compound, symmetry, system, theory, remark, result
YScSb, P4/nmm, "(100) surface, film thickness 10.7 Å", MS-PBEl, doubtful: it includes the strain energy of another functional's geometry, surface energy 1.2 J m⁻²
TmMn2Ge2, I4/mmm, -, LDA (VWN), doubtful, net magnetization 0.5 Bohr magnetons per atom